First-principles data

1. PtAuHg2Ge2 in R-3m: SevenNet-l3i5 (machine-learned potential) C11 60.77 GPa, C12 49.27 GPa, C13 36.95 GPa, C33 46.38 GPa, C44 -0.81 GPa
2. h-BN, -3% biaxial strain in the (0001) plane: rev-vdW-DF2 E_strained − E_unstrained 58.97 meV per atom, mean in-plane stress (negative in compression) -37.51 GPa
3. trigonal Pd2In3 in P-3m1: DFT-PBEsol ρ_0 × λ (∥ c) 19.02 10⁻¹⁶ Ω m²
4. B1 ScN: DFT-PBEsol Poisson's ratio (Voigt–Reuss–Hill average) 0.190, aggregate compressional wave velocity V_P 9.975 km s⁻¹, shear sound speed (polycrystalline) 6.172 km s⁻¹, Debye temperature derived from elastic moduli 907.5 K; vs lab value: Debye temperature 721 K